DFT results

[DFT-PBEsol] IrO2 [P42/mnm], neutral Ir vacancy, under +0.75% of biaxial strain in the (001) plane, 24-atom cell: density of states N(E) averaged over approximately EF ± 0.4 eV = 0.553 states/eV per atom
[rev-vdW-DF2] chalcopyrite lithium indium ditelluride (110), film 6.9 angstroms in thickness: calculated energy band gap = 1.56 eV; vs experiment: bulk LiInTe2 (chalcopyrite, I-42d): band gap = 1.46 eV
[DFT-PBE] PbCdTe₂ [R3̄m], neutral point defect Pbᵢ, supercell of 28 atoms: maximum host-atom displacement Δr_max = 2.787 Å
[DFT-PBEsol] CaAl₂Si₂ [P3̄m1]: density of states N(E) averaged over approximately EF ± 0.4 eV = 0.157 states/eV per atom
[r2SCAN+rVV10] WMoS2Te2 [Cm], sheet, 1 layer: valence band maximum below the vacuum level = 5.24 eV
[rVV10] W4SeTe7 [Pm], neutral W vacancy (site 1 of 4), 24-atom cell, from the pure elements: defect formation enthalpy ΔHf = 2.11 eV
[DFT-r2SCAN] CaPd2Si2 [I4/mmm], (100) surface, 4.2 Å film: work function Φ = 4.06 eV
[r2SCAN+rVV10] CoNiSi4 [R-3m]: density of states N(E) averaged over approximately EF ± 0.2 eV = 0.168 states/eV per atom
[PBE+D3(BJ)] Mg₂Cd₄SSe₅ [P3m1] (remark: doubtful: it includes the strain energy of another functional's geometry): E_form = -0.78 eV atom⁻¹
[DFT-PBE] Sr₂HfSnO₆ [I4/m], point defect Al_Sn, 1 out of 4 (remark: doubtful: it includes the strain energy of another functional's geometry): energy of substitution = -1.18 eV
[r2SCAN+D3(BJ)] TaWMo₂S₈ [Cm]: a-axis length = 12.24 Å, b-axis length = 3.222 Å, unit-cell parameter c = 11.15 Å, theoretical density = 6.215 g/cc, average distance from each atom to its closest neighbor = 2.405 Å, lattice angle β of the conventional cell = 98.80 deg
[PBE+D4] wurtzite cadmium(II) selenide (112̄0), film 10.8 angstroms in thickness: calculated Eg (direct) = 1.440 eV; vs experiment: bulk CdSe (P63mc): band gap = 1.74 eV (300 K)
[DFT-PBEsol] Cs₂H₂SeSO₈ [Pc]: E_form = -1.44 eV atom⁻¹
[optB88-vdW] NbWMo₂S₈ [P6̄m2]: atomic volume = 18.6 Å3/atom
[WC] ordered In₀.₆Ga₀.₄As (100) [Imm2], film 8.4 angstroms in thickness: E_vac − E_CBM = 3.84 eV
[PBE+D3(BJ)] NbSSe [R3m], sheet, 1 layer (remark: doubtful): work function Φ = 5.81 eV